Calculated properties

* Sc6Ni2In [Immm]: DFT (r2SCAN) magnetization M 0.0 μB/atom
* γ-TeO2: DFT (r2SCAN) magnetization M 0.0 μB/atom
* Kurrol's salt (NaPO3) [P21/c]: DFT (r2SCAN) magnetization M 0.0 μB/atom
* TiAs12O20 [I23]: DFT (r2SCAN) magnetization M 0.0 μB/atom
* CaLaCoNbO6 [P2_1]: DFT (r2SCAN) magnetization M 0.0 μB/atom
* SbTeBr [Pnma]: r2SCAN+rVV10 magnetization M 0.0 μB/atom
* Dy2Mo2O7 pyrochlore: DFT (r2SCAN) (remark: 4f moments left out) magnetization M 0.4 μB/atom
* Sc3SbTe3 [Pmmm]: DFT (r2SCAN) magnetization M 0.0 μB/atom
* ErNiGeSi2 [Cmmm]: DFT (r2SCAN) (remark: 4f moments left out) magnetization M 0.0 μB/atom
* LiCoMnO4 [P4_322]: DFT (r2SCAN) magnetization M 0.4 μB/atom
* MnPtAl [P6_3/mmc]: DFT (r2SCAN) magnetization M 1.3 μB/atom
* InF3 [R-3c]: DFT (r2SCAN) magnetization M 0.0 μB/atom
* PbTaSe2 [P-6m2]: DFT (r2SCAN) magnetization M 0.0 μB/atom
* MnAs2O6 [P-31m]: r2SCAN+U magnetization M 0.0 μB/atom
* Ti3Mo3B4 [Amm2]: DFT (r2SCAN) magnetization M 0.0 μB/atom
* CuBe2GaS4 [I-42m]: DFT (r2SCAN) magnetization M 0.0 μB/atom
* CdAsP [I2_12_12_1]: hybrid DFT (HSE06) magnetization M 0.0 μB/atom
* Ga2Te5 [I4/m]: r2SCAN+rVV10 magnetization M 0.0 μB/atom
* K4Zr5O12 [P-3m1]: DFT (r2SCAN) magnetization M 0.0 μB/atom
* Ba2Mg(CO3)3 [P31c]: DFT (r2SCAN) magnetization M 0.0 μB/atom
* LaCo2Ge2 [I4/mmm]: DFT (r2SCAN) magnetization M 0.0 μB/atom
* K2Zn(SO4)2·6H2O [P21/c]: r2SCAN+U+rVV10 magnetization M 0.0 μB/atom
* NaNbS6 [Cc]: r2SCAN+rVV10 magnetization M 0.0 μB/atom
* RbPrMn4P4 [P4/mmm]: DFT (r2SCAN) (remark: 4f moments left out) magnetization M 0.0 μB/atom